DFT results

* the gas-phase reaction Ti(CF3)(NMe2)3 → Ti(CF3)(NMe2)2 + NMe2: PBE0-D3(BJ) d(Ti-N) to the leaving ligand in the reactant 1.874 Å, Σ(Wiberg-Mayer bond orders) to the leaving ligand 1.06, relaxed force constant (1/compliance constant) of the scissile bond 333 N/m, QTAIM charge of the leaving ligand in the reactant -0.46 e, unrelaxed electronic dissociation energy 374 kJ/mol
* the gas-phase reaction Ti(NEtMe)(OMe)3 → Ti(OMe)3 + NEtMe: PBE0-D3(BJ) d(Ti-N) to the leaving ligand in the reactant 1.882 Å, Σ(Wiberg-Mayer bond orders) to the leaving ligand 1.00, relaxed force constant (1/compliance constant) of the scissile bond 330 N/m, QTAIM charge of the leaving ligand in the reactant -0.48 e, unrelaxed electronic dissociation energy 350 kJ/mol
* gas-phase reaction Ti(OMe)4(NHMe2) → Ti(OMe)4 + HNMe2: PBE0-D3(BJ) d(Ti-N) to the leaving ligand in the reactant 2.330 Å, Σ(Wiberg-Mayer bond orders) to the leaving ligand 0.24, relaxed force constant (1/compliance constant) of the scissile bond 70 N/m, QTAIM charge of the leaving ligand in the reactant 0.08 e, unrelaxed electronic dissociation energy 102 kJ/mol
* gas-phase reaction Ti(NMe2)4(NCMe) → Ti(NMe2)4 + MeCN, NCMe: acetonitrile: PBE0-D3(BJ) (remark: a ligand is only loosely held) d(Ti-N) to the leaving ligand in the reactant 4.673 Å, Σ(Wiberg-Mayer bond orders) to the leaving ligand 0.00, QTAIM charge of the leaving ligand in the reactant -0.02 e, unrelaxed electronic dissociation energy 29 kJ/mol
* the gas-phase reaction Ti(NHtBu)(OMe)3 → Ti(OMe)3 + NHtBu: PBE0-D3(BJ) d(Ti-N) to the leaving ligand in the reactant 1.889 Å, Σ(Wiberg-Mayer bond orders) to the leaving ligand 1.02, relaxed force constant (1/compliance constant) of the scissile bond 319 N/m, QTAIM charge of the leaving ligand in the reactant -0.50 e, unrelaxed electronic dissociation energy 374 kJ/mol
* the gas-phase reaction TiH(NMe2)3 → TiH(NMe2)2 + NMe2: PBE0-D3(BJ) d(Ti-N) to the leaving ligand in the reactant 1.880 Å, Σ(Wiberg-Mayer bond orders) to the leaving ligand 1.03, relaxed force constant (1/compliance constant) of the scissile bond 323 N/m, QTAIM charge of the leaving ligand in the reactant -0.49 e, unrelaxed electronic dissociation energy 368 kJ/mol